DFT results

When the gas-phase reaction RuO4 + Si(NH2)(OSiH3)3 → RuO3(NHSi(OSiH3)3)(OH) (second reactant: a molecular model of an amino group on oxide; surface modeled: silicon oxynitride) is calculated with ωB97X-D3(BJ) (remark: spin-contaminated), the Δ‡S at 298 K and 1 bar (singlet PES, referenced to separated reactants) is -181.4 J/(mol K) and the ΔZPE‡ (singlet, relative to separated reactants) is -8.3 kJ mol⁻¹.

We ran HSE06 on He interstitial migration in zinc blende Si$_{0.5}$Ge$_{0.5}$ (an ordered alloy, path: the lowest for long-range travel, charge 0) (remark: a rival form or path lies close; not checked against measurements) and found that its lowest principal component of the activation elastic dipole tensor, transition state minus the orientation average of the ground state (positive if the crystal expands) is -2.5 eV, its intermediate principal value of the saddle-point elastic dipole tensor relative to the orientation-averaged ground state (positive = expansive) is 3.2 eV and its highest principal value of the activation elastic dipole tensor (saddle point minus orientation-averaged ground state, positive for expansion) is 3.2 eV.